Calculated properties

## WOS (Cmmm), (100) face, 6.9 Å thick
PW91 results
density of electronic states g(E) within roughly 0.2 eV on either side of the Fermi level: 0.784 states/eV per atom

## SnTaS₃Se (Pm), sheet, 2-layer
PBE results
density of electronic states g(E) within roughly 0.2 eV on either side of the Fermi level: 0.389 states/eV per atom

## PtIrGe₂ (Pmn2₁), (010) face, 11.0 Å thick
PBE results
density of electronic states g(E) within roughly 0.2 eV on either side of the Fermi level: 0.494 states/eV per atom

## L11 CuNi (R-3m), (10-10) face, 5.7 Å thick
PBEsol results
density of electronic states g(E) within roughly 0.2 eV on either side of the Fermi level: 1.177 states/eV per atom
largest atomic spin magnetic moment: 0.572 μ_B

## Al₃AgTaTi (Amm2), (010) face, 6.0 Å thick
PBE results
density of electronic states g(E) within roughly 0.2 eV on either side of the Fermi level: 0.623 states/eV per atom

## Ag₂F (P-3m1), (10-10) face, 5.0 Å thick
MS2 results
density of electronic states g(E) within roughly 0.2 eV on either side of the Fermi level: 0.173 states/eV per atom

## lautite (CuAsS), (010) face, 7.7 Å thick
PBE results
density of electronic states g(E) within roughly 0.2 eV on either side of the Fermi level: 0.321 states/eV per atom

## Mo₄Ta (I4/m), (110) face, 5.0 Å thick
LDA results
density of electronic states g(E) within roughly 0.2 eV on either side of the Fermi level: 1.052 states/eV per atom